[LDA] NiBr₂, free-standing 2D crystal, two monolayers stacked with a 180° twist, bromine above bromine: VBM depth below vacuum = 6.03 eV
[PBEsol] Zr2S2TeSe (P3m1): theoretical VBM–CBM gap = 0.00 eV
[HSE06@PBE] ordered In₀.₅Ga₀.₅Te, free-standing 2D crystal, bilayer, 0° twist, Te atop Te: theoretical direct band gap = 1.718 eV
[HSE06] WS2, sheet, two layers, turned 180°, S over a hollow: electron affinity = 3.83 eV
[MACE-MPA-0 (machine-learned potential)] AlGaCO (R3m), 1 + 1 superlattice: Voigt–Reuss–Hill shear modulus = 54.00 GPa, isotropic Young's modulus in the Voigt–Reuss–Hill (VRH) scheme = 138.8 GPa, C11 = 263.8 GPa, C12 = 128.1 GPa, C13 = 58.95 GPa, C33 = 100.1 GPa
[MACE-MPA-0 (machine-learned potential)] ordered In₀.₅Al₀.₅P₀.₅Sb₀.₅ (P3m1, #156): volume per atom = 28.1 Å³ per atom
[rev-vdW-DF2] NbW₂CrAs₂ (P4mm, #99): electronic density of states near the Fermi level (within about 0.4 eV) = 0.607 states/eV per atom
[r2SCAN] LaZn₂ (P6/mmm, #191): theoretical density = 6.527 g/cm3, mean distance to the closest neighbouring atom = 2.849 Å, lattice parameter along the a axis = 4.589 Å, lattice parameter c = 3.762 Å, mean bond length at the La site for 14-fold coordination = 3.323 Å
[PBEsol] MgSnO3 (Cm): mean bond length at the Sn site for 4-fold coordination = 2.073 Å
[PBE+D3(BJ)] KTlOSe (Pmm2, #25): electronic density of states near the Fermi level (within about 0.4 eV) = 0.252 states/eV per atom
[PBEsol] ferroselite (FeSe₂) (remark: doubtful): static relative permittivity = 34.8
[r2SCAN+D4] ordered AlSe₀.₅S₀.₅, free-standing 2D crystal, 2L, θ = 0°, Se-over-hollow registry: theoretical direct band gap = 2.901 eV